Calculated properties

- orthorhombic NiSi2P3 (Imm2), uniaxial [100] strain of +3%: MACE-MPA-0 (machine-learned potential) min. optical phonon freq. at Γ (imag. as negative) 97.92 cm^-1
- tetragonal intermetallic Hf2Nb2Zn (I4/mmm): OFR2 formation energy from the elements -0.11 eV atom⁻¹
- monoclinic B2Cl3I3 (Pm), external pressure of 4.5 GPa: optB86b-vdW calculated band gap 2.18 eV
- rhombohedral MgZnSe2 (magnesium zinc selenide) (R-3m), ε_biax = -3.6% in the (10-10) plane: LDA total energy per atom referenced to zero strain 25.92 meV atom⁻¹, mean in-plane stress σ∥ (positive = tensile) -6.355 GPa
- wurtzite MgTe (P63mc), -3% uniaxial strain along [11-20], other dimensions held: HSE calculated Eg^dir 3.347 eV, total energy per atom referenced to zero strain 5.546 meV atom⁻¹, stress along the uniaxial loading direction (positive for tension) -1.761 GPa; vs experimental value: unstrained MgTe (β, wurtzite, P63mc): band gap = 3.49 eV (direct)
- tetragonal V3Te2 (vanadium telluride) (I4/mmm): HSE06+D3(BJ) formation energy from the elements -0.30 eV atom⁻¹
- rhombohedral intermetallic Sr2RuGa (R3m): r²SCAN min. optical phonon freq. at Γ (imag. as negative) 71.26 cm^-1
- SrAgZnGa2 (I-4m2): r2SCAN+SOC atomic volume 21.0 Å³/atom